| Crystal | Case | Method | Remark | Result |
|---|---|---|---|---|
| CH4* on Pt(111) | - | rev-vdW-DF2 | this method missed its lab check | adsorption energy (negative if bound) -0.15 eV |
| PH3-adsorbed α-quartz SiO2 (0001) surface, 9.7 geminal silanol groups/nm² | 0.70 intact molecules per nm² | RPBE-D3//r2SCAN+rVV10 | the same calculation in r2SCAN+rVV10 missed its lab check | adsorption energy (negative if bound) -0.19 eV |
| AlMe3 adsorbed on bare Al(111) | coverage 0.91 per nm², intact | rev-vdW-DF2 | the same calculation in r2SCAN+rVV10 missed its lab check; counts from the monomer, though the vapour can be largely dimers | adsorption energy (negative if bound) -0.67 eV |
| pyridine adsorbed on bare Cu2O(111) | 0.81 intact molecules per nm² | RPBE-D3//r2SCAN+rVV10 | - | adsorption energy (negative if bound) -1.78 eV |
| Pt(MeCp)Me3 adsorbed on bare Si(100), with buckled dimers (p(2×2)) | 0.85 intact molecules per nm² | r2SCAN+rVV10 | this method missed its lab check; partly dissociated, with a bond stretched by over 18%; at best metastable, as a reacted form is lower in r2SCAN+rVV10 | adsorption energy (negative if bound) -1.81 eV |
| HCl* on Al/Ni-terminated NiAl(110) | - | rev-vdW-DF2 | this method missed its lab check | adsorption energy (negative if bound) -0.23 eV |
| In(NMe2)3 adsorbed on fluorinated bixbyite In2O3(111), with 10.1 F per nm² | 0.56 intact molecules per nm² | r2SCAN+rVV10 | not checked against measurements; the gap nearly closes, so it's sensitive to the cell and method; one of several forms of this termination; counts from the monomer, though the vapour can be largely dimers; a bond of the surface opens | adsorption energy (negative if bound) -3.94 eV |
| atomic O adsorbed on β-Si3N4(0001) with 6.0 Cl and 6.0 NH per nm² | coverage of 0.67 nm⁻² | RPBE-D3//r2SCAN+rVV10 | not checked against measurements; at best metastable, as a reacted form is lower in r2SCAN+rVV10; a bond of the surface opens | adsorption energy (negative if bound) -2.12 eV; adsorption energy (against half a free O2 molecule) 0.78 eV |
| CH4 adsorbed on hydroxylated rutile SnO2(110), with 4.7 terminal OH and 4.7 bridging OH per nm² | coverage 0.78 per nm², intact | rev-vdW-DF2//r2SCAN+rVV10 | not checked against measurements; depends on the slab's thickness | adsorption energy (negative if bound) -0.14 eV |
| Hf(NMe2)4 adsorbed on amorphous HfO2 with 6.7 F per nm² | coverage 0.84 per nm², intact | rev-vdW-DF2//r2SCAN+rVV10 | not checked against measurements; one small patch, and a learned potential made the glass; the surface is metastable, as it has a lower form | adsorption energy (negative if bound) -2.30 eV |
| SiBr3I* on Si-terminated C54-TiSi2(111) | - | RPBE//rev-vdW-DF2 | the same calculation in rev-vdW-DF2 missed its lab check | adsorption energy (negative if bound) 0.37 eV; formation energy (against HBr(g), SiH4(g), HI(g) and H2(g)) -2.18 eV |
| SiCl2/MoSi2(110) (tetragonal phase, Mo/Si-terminated) | - | r2SCAN+rVV10//rev-vdW-DF2 | the same calculation in rev-vdW-DF2 missed its lab check | adsorption energy (negative if bound) -2.66 eV; formation energy (against HCl(g), SiH4(g) and H2(g)) -2.58 eV |
| Ru(acac)3 adsorbed on Al-terminated RuAl(100) | acac: acetylacetonate | rev-vdW-DF2 | this method missed its lab check | adsorption energy (negative if bound) -3.49 eV; formation energy (against Ru(s), CH4(g), H2O(g) and H2(g)) 13.58 eV |
| SiCl2* on Mo(110) | - | rev-vdW-DF2 | this method missed its lab check | adsorption energy (negative if bound) -3.06 eV; formation energy (against HCl(g), SiH4(g) and H2(g)) -3.26 eV |
| AlCl2F* on Al/Ir-terminated IrAl(110) | - | RPBE//rev-vdW-DF2 | the same calculation in rev-vdW-DF2 missed its lab check | adsorption energy (negative if bound) -1.31 eV; formation energy (against Al(s), HCl(g), HF(g) and H2(g)) -4.42 eV |
| AlCl3 adsorbate on a clean InP(110) substrate | 0.68 intact molecules per nm² | HSE06-D3//r2SCAN+rVV10 | the same calculation in r2SCAN+rVV10 missed its lab check; counts from the monomer, though the vapour can be largely dimers | adsorption energy (negative if bound) -2.62 eV |
| H2O adsorbate on a clean GaSb(110) substrate | 0.63 intact molecules per nm² | HSE06-D3//r2SCAN+rVV10 | the same calculation in r2SCAN+rVV10 missed its lab check | adsorption energy (negative if bound) -0.79 eV |
| Pt(MeCp)Me3 adsorbed on AlN(0001), with NH2 on three in four of the top Al atoms and NH3 on the rest | 1.00 intact molecules per nm² | r2SCAN+rVV10 | not checked against measurements; the slab has an unscreened polarization field | adsorption energy (negative if bound) -0.62 eV |
| WF4 adsorbed on Si-terminated tetragonal WSi2(112) | - | rev-vdW-DF2 | this method missed its lab check; some starts fell apart, so it may be short-lived | adsorption energy (negative if bound) -2.55 eV; formation energy (against W(s), HF(g) and H2(g)) -2.25 eV |
| InEt3 adsorbed on bare wurtzite ZnO(10-10) | 0.75 intact molecules per nm² | ωB97M-V//r2SCAN+rVV10 | not checked against measurements; partly dissociated, with a bond stretched by over 18%; at best metastable, as a reacted form is lower in r2SCAN+rVV10 | adsorption energy (negative if bound) -2.25 eV |
| Cp2Ru on a clean Ir(111) surface | 0.98 intact molecules per nm² | vdW-DF2 | the same calculation in r2SCAN+rVV10 missed its lab check; partly dissociated, with a bond stretched by over 18%; at best metastable, as a reacted form is lower in r2SCAN+rVV10 | adsorption energy (negative if bound) 0.34 eV |
| SiH4 adsorbed on bare tetragonal SrTiO3(001), TiO2-ended | coverage 0.83 per nm², intact | rev-vdW-DF2//r2SCAN+rVV10 | not checked against measurements; the real surface's reconstruction is left out | adsorption energy (negative if bound) -1.08 eV |
| Zn(iPr)2 adsorbed on hydroxylated α-Al2O3(0001), with 15.3 bridging OH per nm² | 0.73 intact molecules per nm² | rev-vdW-DF2//r2SCAN+rVV10 | not checked against measurements | adsorption energy (negative if bound) -0.69 eV |
| adsorption structure of SO2 on bare, non-hydroxylated m-ZrO2(-111) | 0.75 intact molecules per nm² | r2SCAN+rVV10 | not checked against measurements | adsorption energy (negative if bound) -2.38 eV |
| SiMe3(NMe2) adsorbed on bare MgO(100) | 0.71 intact molecules per nm² | rev-vdW-DF2//r2SCAN+rVV10 | not checked against measurements | adsorption energy (negative if bound) -0.65 eV |
| SiCl4 adsorbed on diamond(100)-(2×1) with one H on each dimer atom | 0.99 intact molecules per nm² | CCSD(T)-corrected RPA+rSE//r2SCAN+rVV10 | not checked against measurements; the cluster correction is less sure than usual | adsorption energy (negative if bound) -0.32 eV |
| atomic H adsorbed on bare 4H-SiC(11-20) | coverage of 0.93 nm⁻² | HSE06-D3//r2SCAN+rVV10 | the same calculation in r2SCAN+rVV10 missed its lab check | adsorption energy (negative if bound) -3.09 eV; adsorption energy (against half a free H2 molecule) -0.82 eV |
| RuO4 adsorbed on bare Ge(100), with buckled dimers (p(2×2)) | coverage 0.78 per nm², intact | r2SCAN+rVV10 | this method missed its lab check | adsorption energy (negative if bound) -3.59 eV |
| atomic Cl adsorbed on TiN(111), with a full layer of O in the places of the next N | coverage of 1.08 nm⁻² | RPBE | not checked against measurements; an idealized termination; a bond of the surface opens | adsorption energy (negative if bound) -3.37 eV; adsorption energy (against half a free Cl2 molecule) -2.07 eV |
| Cr(CO)6/monolayer MoS2, freestanding | 0.72 intact molecules per nm² | rev-vdW-DF2//r2SCAN+rVV10 | not checked against measurements | adsorption energy (negative if bound) -0.32 eV |
| NH adsorbate on the clean (111) surface of copper | 1.14 intact molecules per nm² | RPBE | the same calculation in r2SCAN+rVV10 missed its lab check | adsorption energy (negative if bound) -3.31 eV |
| CH4 adsorbed on θ-TaN(0001) terminated by a complete layer of NH at the sites of the next N | 1.12 intact molecules per nm² | r2SCAN+rVV10 | not checked against measurements; an idealized termination | adsorption energy (negative if bound) -0.15 eV |